Computed values

- ZrN (Fm-3m), Ca solute, rich limits set by the pure elements or spontaneous vacancies, ignoring other compounds: optB86b-vdW on r²SCAN geometries (remark: the same calculation in r2SCAN missed its lab check) activation energy for Zr-vacancy-mediated diffusion at equilibrium under Zr-rich conditions, referenced to the most stable site 7.31 eV, activation energy for Zr-vacancy-mediated diffusion at equilibrium under N-rich conditions, referenced to the most stable site 4.49 eV